DFT results

Rb2HgGeSe4 (001) surface [I-42m, #121], 13.8-Å-thick slab by GGA-PBEsol => vacuum work function 5.27 eV
ScCu5 [F-43m], Ti substituting for Sc, 1 in 4 by r²SCAN => a-axis length 6.784 Å, ⟨d⟩ from the doped site to its 16 NNs 2.808 Å, atomic volume change ΔΩ/Ω0 -1.303 %
B2 CoAl [Pm-3m, #221] by rSCAN => DOS within ~0.4 eV of EF 0.464 states/eV per atom
SiTeI [C2/m, #12], Se dopant on a Te site, 5.56% Se substitution by r2SCAN+D3(BJ) => a-axis length 15.07 Å, cell length b 3.897 Å, length of lattice vector c 8.006 Å, ⟨d⟩ from the doped site to its 2 NNs 2.329 Å, atomic volume change ΔΩ/Ω0 -0.652 %